* Ge2Sn9C5 (R3m): r2SCAN energy of formation 0.8 eV per atom
* La3CaTe4 (Cmmm): r2SCAN energy of formation -1.8 eV per atom
* CuPd7 (Fm-3m): HSE06 (remark: doubtful: it includes the strain energy of another functional's geometry) energy of formation -0.1 eV per atom
* Ge2Si3C2 (R3m): r²SCAN+rVV10 (remark: doubtful: it includes the strain energy of another functional's geometry) energy of formation 0.4 eV per atom